Compound  Symmetry  Method  Result
Ba3In(BO3)3  R-3  the RPA on the volume (on r2SCAN's orbitals)  RPA equilibrium volume 13.76 Å³/atom
ZnFeSi2O6  C2/c  r2SCAN+U  ρ 4.01 g cm⁻³; decomposition energy ΔEd (compound minus competing phases) 13 meV atom⁻¹